Simulation summary

## Al-terminated RuAl(100) surface with one Al atom at 2.8 Å depth replaced by Ti
rev-vdW-DF2 results
remark: this method missed its lab check on pure metals
substitution energy E_sub (Ti on the Al site, elemental solid reference states): -0.56 eV
segregation energy E_seg with respect to the same type of site at a depth of 5.8 Å (negative if this site is favoured): 0.09 eV

## substitutional P at a lattice site 2.3 Å below the stepped Mo(321) surface
r²SCAN+rVV10 on rescaled rev-vdW-DF2 geometries results
remark: the same calculation in rev-vdW-DF2 missed its lab check on pure metals
substitution energy of P for Mo (P referenced to gas-phase PH₃ minus 3/2 H₂, Mo to solid Mo): 0.02 eV
segregation energy E_seg with respect to the same type of site at a depth of 4.0 Å (negative if this site is favoured): -0.08 eV

## Al/Sc-terminated Al₃Sc(111) with one Sc atom 0.2 Å below the surface replaced by S, sulfur relaxes away from the ideal site
BEEF-vdW on rescaled rev-vdW-DF2 geometries results
remark: the same calculation in rev-vdW-DF2 missed its lab check on pure metals
substitution energy of S for Sc (S referenced to gas-phase H₂S minus H₂, Sc to solid Sc): 0.70 eV
segregation energy E_seg with respect to the same type of site at a depth of 4.9 Å (negative if this site is favoured): -1.94 eV

## single Zn-for-Si substitution in the terminating Si plane of IrSi(011), indices refer to a cell with b < a < c
r²SCAN+rVV10 on rescaled rev-vdW-DF2 geometries results
remark: the same calculation in rev-vdW-DF2 missed its lab check on pure metals
substitution energy E_sub (Zn on the Si site, elemental solid reference states): 0.94 eV
segregation energy E_seg with respect to the same type of site at a depth of 4.5 Å (negative if this site is favoured): -0.81 eV